Computed values

compound  space group  case  method  remark  result
NbRuCoGa  F-43m  -  MS-PBEl  -  electronic density of states near the Fermi level (within about 0.2 eV) 0.383 states/eV per atom; average v_F 3.415 10⁵ m/s; degree of spin polarisation around E_F 99.22 %; maximum spin magnetic moment on a single atom 1.173 μ_B
CsFeSb  P4/nmm  pressurized to 4 GPa  mBEEF  -  electronic density of states near the Fermi level (within about 0.2 eV) 0.500 states/eV per atom; maximum spin magnetic moment on a single atom 2.850 μ_B
ZrVS3Se  Pm  -1.5% uniaxial strain along [010]  rVV10  -  electronic density of states near the Fermi level (within about 0.2 eV) 0.474 states/eV per atom; degree of spin polarisation around E_F 84.52 %; maximum spin magnetic moment on a single atom 1.060 μ_B; ΔE vs. the undeformed cell 1.581 meV atom⁻¹; longitudinal stress in uniaxial tension (+) or compression (−) -1.651 GPa
In5Sn2  C2/m  +1.5% uniaxial strain along [100]  r²SCAN  doubtful  electronic density of states near the Fermi level (within about 0.2 eV) 0.444 states/eV per atom
La4GeAsTe2  P2/m  +1% biaxial strain in the (010) plane  rMS-RPBEl  -  electronic density of states near the Fermi level (within about 0.2 eV) 0.338 states/eV per atom
Pd3In2  P-3m1  -  GGA-PBEsol  -  electronic density of states near the Fermi level (within about 0.2 eV) 0.473 states/eV per atom
Pt2NiSn  P4/mmm  -  WC  -  electronic density of states near the Fermi level (within about 0.2 eV) 0.396 states/eV per atom; average v_F 2.365 10⁵ m/s
Pd6NiAg  P4/mmm  -0.5% uniaxial strain along [001]  WC  -  electronic density of states near the Fermi level (within about 0.2 eV) 1.505 states/eV per atom; degree of spin polarisation around E_F -39.87 %; maximum spin magnetic moment on a single atom 0.788 μ_B
TiPd  P4/nmm  -  r²SCAN  -  electronic density of states near the Fermi level (within about 0.2 eV) 0.953 states/eV per atom; average v_F 2.373 10⁵ m/s; G_VRH 49.87 GPa; isotropic Young's modulus in the Voigt–Reuss–Hill (VRH) scheme 135.0 GPa; c11 180.9 GPa; c12 147.6 GPa
Ga2B3N3P2  I-4m2  pressurized to 3 GPa  r²SCAN  doubtful: it relaxed to a cell whose proportions differ from the given one's by over 8%  electronic density of states near the Fermi level (within about 0.2 eV) 0.269 states/eV per atom
MgPd5Hg2  I4/mmm  -  LDA  -  electronic density of states near the Fermi level (within about 0.2 eV) 0.198 states/eV per atom
Sr2RuZnO6  C2/m  -  r²SCAN  -  electronic density of states near the Fermi level (within about 0.2 eV) 0.418 states/eV per atom; degree of spin polarisation around E_F 100 %; maximum spin magnetic moment on a single atom 1.408 μ_B
Au5In4Bi  P3m1  -  LDA+SOC  -  electronic density of states near the Fermi level (within about 0.2 eV) 0.395 states/eV per atom
simple hexagonal tin  -  -  GGA-PBEsol  -  electronic density of states near the Fermi level (within about 0.2 eV) 0.475 states/eV per atom; average v_F 14.54 10⁵ m/s
TiRh4In3  I4/mmm  -  r²SCAN-L  -  electronic density of states near the Fermi level (within about 0.2 eV) 0.452 states/eV per atom
In4Bi2SeS  I-4m2  -  GGA-PBEsol  -  electronic density of states near the Fermi level (within about 0.2 eV) 0.307 states/eV per atom
ZrAgSn  P-62m  -  HSE06  doubtful  electronic density of states near the Fermi level (within about 0.2 eV) 0.418 states/eV per atom
V3B2  P4/mbm  ε_biax = +0.8% in the (001) plane  vdW-DF3-opt2  -  electronic density of states near the Fermi level (within about 0.2 eV) 0.386 states/eV per atom; ΔE vs. the undeformed cell 2.224 meV atom⁻¹; mean biaxial stress (tension positive) 4.424 GPa
δ′-Ti2N  I41/amd  +1.2% uniaxial strain along [001]  r²SCAN  -  electronic density of states near the Fermi level (within about 0.2 eV) 0.412 states/eV per atom; ΔE vs. the undeformed cell 1.412 meV atom⁻¹; longitudinal stress in uniaxial tension (+) or compression (−) 3.318 GPa
CaMgCd2Al2  P-3m1  at the lattice parameters of CaMgZn2Al2  r²SCAN  -  electronic density of states near the Fermi level (within about 0.2 eV) 0.305 states/eV per atom
SrPd5Ga2  Immm  -1.2% biaxial strain in the (100) plane  HSE06  -  electronic density of states near the Fermi level (within about 0.2 eV) 0.227 states/eV per atom; ΔE vs. the undeformed cell 2.910 meV atom⁻¹; mean biaxial stress (tension positive) -2.148 GPa
ZnAu2Ga  P63/mmc  pressurized to 2.5 GPa  r²SCAN  -  electronic density of states near the Fermi level (within about 0.2 eV) 0.180 states/eV per atom
Nb4Mo3Ni2  P-3m1  -  MS-PBEl  -  electronic density of states near the Fermi level (within about 0.2 eV) 1.092 states/eV per atom
face-centered cubic elemental silver  -  ε_biax = -1.5% in the (111) plane  MS-PBEl  -  electronic density of states near the Fermi level (within about 0.2 eV) 0.259 states/eV per atom; average v_F 14.42 10⁵ m/s